Computed values

4H-silicon carbide (P6_3mc, #186), Sc_Si-P_Si, 4H polytype, charge 0, on the Si site with 4 C at 1.88 to 1.89 Å, atom: P with 4 C at 1.75 to 1.83 Å, part of the defect / r2SCAN / QTAIM atomic charge of P in the ground state 2.41 e
bare (110) face of InP, surface P atom (bonded to 3 In, and to In of the adsorbate; 0.1 Å below the adsorbate-free surface's top heavy atom; one of 2 alike) beside the adsorbed product of the step InMe3 → InMe2* + Me*, coverage 0.68 per nm² / r2SCAN on r2SCAN+rVV10 geometries (remark: the product may have lower forms) / Q_Bader of P (ground state) -0.96 e / Bader atomic charge q(P) in the core-hole final state, hole charge counted -0.95 e / range of initial-state P 2p3/2 core-level shifts among like atoms (max − min) 0.18 eV